Calculated properties

gaseous CuO(acac), acac: acetylacetonate
functional: ωB97M-V//ωB97X-D3(BJ)
remark: the singlet is spin-contaminated, so the true gap may be twice this
singlet–triplet gap (E_S − E_T): 20.7 kJ mol⁻¹

gaseous Mo(CH3CH(CH3)O)I3
functional: PW6B95-D3(BJ)//ωB97X-D3(BJ)
remark: the singlet is spin-contaminated, so the true gap may be twice this
singlet–triplet gap (E_S − E_T): 29.5 kJ mol⁻¹

gaseous Mo(CH3O)2Cl2
functional: r2SCAN-D4//ωB97X-D3(BJ)
remark: the singlet is spin-contaminated, so the true gap may be twice this
singlet–triplet gap (E_S − E_T): 41.2 kJ mol⁻¹